DFT results

crystal	system	theory	remark	result
amorphous In-Ga-Zn oxide (In:Ga:Zn = 2:3:1)	O atom (bonded to 1 In and 2 Ga; 2.69 Å from the defect) at interstitial H (charge -1; as a hydroxyl; nearest metals Ga at 2.5 Å, In at 2.5 Å, Ga at 2.6 Å, Ga at 3.0 Å and Ga at 3.0 Å)	DFT-r2SCAN	such values missed their lab check; a learned potential made the glass; it may ionize in a larger cell; metals trap two of the electrons, and in HSE06 such forms are almost never as stable as charge +1	¹⁷O QCC (C_Q) 5.41 MHz; quadrupolar asymmetry parameter ηQ 0.04
amorphous InGaZnO4 of low density (5.53 g/cm³)	O atom (bonded to 1 In, 1 Ga and 1 Zn; to 1 In, 1 Ga and 2 Zn without the defect; 3.46 Å from the defect) at interstitial H (charge -1; as a hydroxyl; nearest metals Zn at 2.4 Å, Zn at 2.5 Å, Zn at 2.7 Å, In at 3.2 Å and Ga at 3.3 Å)	LAK on r2SCAN geometries	such values missed their lab check; a learned potential made the glass; it may ionize in a larger cell; metals trap two of the electrons, and in HSE06 such forms are almost never as stable as charge +1; includes a lasting rearrangement of the glass	¹⁷O QCC (C_Q) -4.91 MHz
amorphous indium gallium zinc oxide with an atomic ratio of In:Ga:Zn = 2:2:1	O atom (bonded to 2 In, 1 Ga and 1 Zn; 3.82 Å from the defect) at interstitial H (charge -1; as a hydroxyl; nearest metals In at 2.5 Å, In at 2.7 Å, Ga at 2.8 Å, In at 2.8 Å and In at 2.9 Å)	DFT-r2SCAN	such values missed their lab check; a learned potential made the glass; metals trap two of the electrons, and in HSE06 such forms are almost never as stable as charge +1	¹⁷O QCC (C_Q) -3.31 MHz; quadrupolar asymmetry parameter ηQ 0.88
amorphous gallium-zinc oxide (2:1 Ga:Zn)	O atom (bonded to 2 Ga and 1 Zn; 3.03 Å from the defect) at interstitial H (charge -1; as a hydroxyl; nearest metals Zn at 2.6 Å, Zn at 2.6 Å, Zn at 2.6 Å, Zn at 2.7 Å and Zn at 2.7 Å)	HSE06 on r2SCAN geometries	such values missed their lab check; a learned potential made the glass; metals trap two of the electrons, and in HSE06 such forms are almost never as stable as charge +1; includes a lasting rearrangement of the glass; the sign means little, as η is near 1	¹⁷O QCC (C_Q) 3.91 MHz
amorphous gallium-zinc oxide (1:2 Ga:Zn)	O atom (of a hydroxyl; neighbours Ga at 1.87 Å (which has 3 O), Zn at 2.03 Å (4 O), Zn at 2.15 Å (4 O); H at 1.020 Å; 1.02 Å from the defect) at an O vacancy holding two H (charge +2; as one H on metal and a hydroxyl; the missing O was bonded to 2 Ga and 1 Zn; nearest metals Ga at 1.8 Å, Ga at 1.9 Å, Zn at 2.3 Å, Zn at 2.7 Å and Zn at 3.6 Å)	HSE06 on r2SCAN geometries	such values missed their lab check; a learned potential made the glass; the sign means little, as η is near 1	¹⁷O QCC (C_Q) 4.44 MHz; quadrupolar asymmetry parameter ηQ 0.83
amorphous indium-gallium oxide (1:1 In:Ga)	O atom (bonded to 2 In and 1 Ga; 3.47 Å from the defect) at interstitial H (charge -1; as H on metal; nearest metals Ga at 1.5 Å, In at 1.9 Å, In at 3.1 Å, Ga at 3.2 Å and Ga at 3.2 Å)	DFT-r2SCAN	such values missed their lab check; a learned potential made the glass; usually not the lowest form at this charge	¹⁷O QCC (C_Q) -4.79 MHz; quadrupolar asymmetry parameter ηQ 0.78
amorphous indium gallium zinc oxide with an atomic ratio of In:Ga:Zn = 1:1:2	O atom (bonded to 1 Ga and 2 Zn at 1.82 to 1.95 Å), defect-free, melt-quenched sample 4	r2SCAN with semicore states	such values missed their lab check; a learned potential made the glass	¹⁷O QCC (C_Q) 4.39 MHz
amorphous indium gallium zinc oxide with an atomic ratio of In:Ga:Zn = 1:1:4	O atom (bonded to 3 Zn; to 4 Zn without the defect; 1.81 Å from the defect) at interstitial H (charge -1; as a hydroxyl; nearest metals Zn at 2.2 Å, Zn at 2.7 Å, In at 2.7 Å, Zn at 2.7 Å and Zn at 2.8 Å)	LAK on r2SCAN geometries	such values missed their lab check; a learned potential made the glass; it may ionize in a larger cell; metals trap two of the electrons, and in HSE06 such forms are almost never as stable as charge +1	¹⁷O QCC (C_Q) 3.44 MHz
amorphous indium gallium zinc oxide with an atomic ratio of In:Ga:Zn = 4:1:1	O atom (bonded to 3 In and 1 Zn; 3.30 Å from the defect) at an O vacancy (charge +2; the missing O was bonded to 3 In and 1 Ga; nearest metals Ga at 1.6 Å, In at 2.1 Å, In at 2.5 Å, In at 2.8 Å and In at 3.3 Å)	LAK on r2SCAN geometries	such values missed their lab check; a learned potential made the glass	¹⁷O QCC (C_Q) 1.97 MHz
amorphous Ga2O3	O atom (bonded to 3 Ga; 2.89 Å from the defect) at an O vacancy (charge 0; the missing O was bonded to 3 Ga; nearest metals Ga at 1.7 Å, Ga at 1.9 Å, Ga at 3.1 Å, Ga at 3.2 Å and Ga at 3.7 Å)	LAK on r2SCAN geometries	such values missed their lab check; a learned potential made the glass; includes a lasting rearrangement of the glass	¹⁷O QCC (C_Q) 5.27 MHz
amorphous indium-gallium oxide (2:1 In:Ga)	O atom (bonded to 4 In at 2.09 to 2.28 Å), defect-free, melt-quenched sample 1	HSE06 on r2SCAN geometries	such values missed their lab check; a learned potential made the glass	¹⁷O QCC (C_Q) 2.15 MHz
amorphous indium-zinc oxide (2:1 In:Zn)	O atom (bonded to 2 In and 2 Zn; 3.39 Å from the defect) at an O vacancy (charge 0; the missing O was bonded to 3 In; nearest metals In at 1.4 Å, In at 2.1 Å, In at 2.4 Å, In at 3.3 Å and In at 3.3 Å)	HSE06 on r2SCAN geometries	such values missed their lab check; a learned potential made the glass	¹⁷O QCC (C_Q) 2.63 MHz
glassy In2O3	O atom (bonded to 4 In; 3.24 Å from the defect) at an O vacancy holding one H (charge +1; as H on metal; the missing O was bonded to 3 In; nearest metals In at 1.9 Å, In at 2.0 Å, In at 2.9 Å, In at 3.6 Å and In at 3.7 Å)	LAK on r2SCAN geometries	such values missed their lab check; a learned potential made the glass; the sign means little, as η is near 1	¹⁷O QCC (C_Q) 1.26 MHz
amorphous indium gallium zinc oxide with an atomic ratio of In:Ga:Zn = 3:1:1	O atom (bonded to 3 In and 1 Zn; 3.73 Å from the defect) at interstitial H (charge -1; as a hydroxyl; nearest metals In at 2.6 Å, In at 2.6 Å, In at 3.2 Å, Ga at 3.3 Å and Zn at 3.7 Å)	HSE06 on r2SCAN geometries	such values missed their lab check; a learned potential made the glass; metals trap two of the electrons, and in HSE06 such forms are almost never as stable as charge +1	¹⁷O QCC (C_Q) -1.67 MHz
amorphous indium gallium zinc oxide with an atomic ratio of In:Ga:Zn = 3:1:2	O atom (bonded to 3 In; 3.27 Å from the defect) at an O vacancy holding one H (charge -1; as H on metal; the missing O was bonded to 3 In and 1 Zn; nearest metals In at 1.7 Å, In at 2.1 Å, In at 2.5 Å, In at 2.7 Å and Zn at 3.7 Å)	HSE06 on r2SCAN geometries	such values missed their lab check; a learned potential made the glass; it may ionize in a larger cell; metals trap two of the electrons, and in HSE06 such forms are almost never as stable as charge +1	¹⁷O QCC (C_Q) 4.50 MHz
amorphous indium-zinc oxide (1:3 In:Zn)	O atom (bonded to 1 In and 3 Zn; 3.23 Å from the defect) at an O vacancy holding two H (charge +2; as one H on metal and a hydroxyl; the missing O was bonded to 2 In and 2 Zn; nearest metals Zn at 1.8 Å, Zn at 2.3 Å, In at 2.5 Å, In at 2.6 Å and Zn at 2.8 Å)	LAK on r2SCAN geometries	such values missed their lab check; a learned potential made the glass	¹⁷O QCC (C_Q) -1.67 MHz